formula	space group	theory	result
PdCu4Sn	F-43m	HSEsol	average volume per atom 13.4 Å³/atom
monoclinic Sn5Ge4Si3	Cm	GGA-PBEsol	E_f 0.13 eV/atom